Calculated properties

## orthorhombic TaW2Mo intermetallic (No. 47)
r2SCAN results
unit-cell parameter a: 3.195 angstrom
b-axis lattice constant: 4.503 angstrom
c: 4.535 angstrom

## monoclinic Ge5Si7 (No. 3), point defect Ga_Ge (site 1 of 3), substitution level 1/10
r2SCAN results
unit-cell parameter a: 5.521 angstrom
b-axis lattice constant: 5.529 angstrom
c: 8.756 angstrom
mean distance between the dopant and its 4 nearest neighbours: 2.413 angstrom
atomic volume change ΔΩ/Ω_0: 0.116 %

## monoclinic Ga2InAlPSb3 (No. 6), point defect Ge_Ga (next to 2 P and 2 Sb), substitution level 1/8
r2SCAN results
unit-cell parameter a: 7.460 angstrom
b-axis lattice constant: 4.325 angstrom
c: 7.467 angstrom
mean distance between the dopant and its 4 nearest neighbours: 2.678 angstrom
atomic volume change ΔΩ/Ω_0: 0.597 %

## trigonal ScBaP2O8 (No. 164), point defect Sb_P, substitution level 1/6
r2SCAN results
unit-cell parameter a: 5.371 angstrom
c: 7.424 angstrom
mean distance between the dopant and its 4 nearest neighbours: 1.860 angstrom
atomic volume change ΔΩ/Ω_0: 3.551 %

## trigonal Sr3Ti2SnO9 (strontium titanium tin oxide) (No. 164)
r2SCAN results
unit-cell parameter a: 5.596 angstrom
c: 6.862 angstrom

## tetragonal YNbO4 (I41/a), Bi substituting for Nb, 10% Bi
HSE06 results
unit-cell parameter a: 5.197 angstrom
c: 11.00 angstrom
mean distance between the dopant and its 4 nearest neighbours: 1.992 angstrom
atomic volume change ΔΩ/Ω_0: 0.578 %

## monoclinic Sr2Co2O5 (strontium cobalt oxide) (No. 8), point defect Rh_Co (site 1 of 2), substitution level 1/8
PBEsol results
unit-cell parameter a: 7.713 angstrom
b-axis lattice constant: 15.46 angstrom
c: 5.415 angstrom
mean distance between the dopant and its 4 nearest neighbours: 1.994 angstrom
atomic volume change ΔΩ/Ω_0: 1.433 %

## TaNbCo3Cu (R3m)
r2SCAN results
unit-cell parameter a: 4.791 angstrom
c: 11.44 angstrom

## MgBeZn2Te4 (P3m1)
r2SCAN results
unit-cell parameter a: 4.284 angstrom
c: 14.27 angstrom

## trigonal Ni3Cu2Al intermetallic (No. 164)
r2SCAN results
unit-cell parameter a: 4.999 angstrom
c: 6.168 angstrom
D_calc: 8.213 g/cm3
mean nearest-neighbour (NN) spacing: 2.464 angstrom
shortest interatomic contact: 2.446 angstrom

## orthorhombic La5Ru2Zn intermetallic (No. 69), point defect Ba_La (3-fold site), substitution level 1/20
PBEsol results
unit-cell parameter a: 11.05 angstrom
b-axis lattice constant: 11.14 angstrom
c: 13.81 angstrom
mean distance between the dopant and its 3 nearest neighbours: 3.242 angstrom
atomic volume change ΔΩ/Ω_0: 1.207 %

## hexagonal GeSb4Te7 (P-3m1), Se substituting for Sb (site 1 of 2), 1 in 16
r2SCAN+rVV10 results
unit-cell parameter a: 4.248 angstrom
c: 24.31 angstrom
mean distance between the dopant and its 6 nearest neighbours: 3.398 angstrom
atomic volume change ΔΩ/Ω_0: -0.294 %